the reaction CH2CHCO* + O* → CHCHCO* + OH* on Co(0001) | r2SCAN+rVV10//rev-vdW-DF2 (remark: the same calculation in rev-vdW-DF2 missed its lab check) | ETS − EIS, with the reactants adsorbed separately as the initial state: 1.02 eV
wurtzite BeO (P6_3mc, #186), Cl replacing O, direction-averaged, q = +1, n_def = 1e20 cm⁻³, carrier-phonon scattering not included | PBEsol (partly with r2SCAN force constants) + T-matrix and Boltzmann transport (remark: the same calculation in r2SCAN missed its lab check on dopants that give free carriers; the defect's scattering is probably a little low) | κ_lat at 300 K with the defect modeled as a pure force-constant perturbation: 254 W m⁻¹ K⁻¹
In-Ga-Zn oxide (amorphous, 5:1:3 metal atomic ratio), In atom (neighbours O at 2.15, 2.21, 2.22, 2.34 and 2.48 Å; H at 1.86 Å; nearest metal Zn at 3.12 Å; 1.86 Å from the defect) at an O vacancy holding one H (charge +1; as H on metal; the missing O was bonded to 3 In and 1 Zn; nearest metals In at 2.0 Å, In at 2.2 Å, Zn at 2.2 Å, In at 2.7 Å and In at 3.5 Å) | LAK on r2SCAN geometries (remark: such values missed their lab check, which had only other elements; a learned potential made the glass; the sign means little, as η is near 1) | ¹¹⁵In C_Q: 162 MHz | electric field gradient asymmetry parameter: 1
clean W(110), reaction [C4H11OSi]* + Hf(NMe2)4 → NMe2* + [C4H11OSi]Hf(NMe2)3* (Hf(NMe2)4 = tetrakis(dimethylamido)hafnium) at a full inhibitor layer of methoxytrimethylsilane (bound by SiMe3(OMe) → SiC4H11O* + ½ H2; 2.7 per nm²), cell footprint 1.48 nm², gas pressure set to 10 Pa | transition-state theory on r2SCAN+rVV10 (remark: not checked against measurements; an unconfirmed saddle; with estimated vibrations) | log10(ν / s⁻¹) of the reaction out of the adsorbed state at 250 °C: 8.5 | base-10 logarithm of the unimolecular rate constant from the adsorbed state in s⁻¹ at 250 °C: -7.2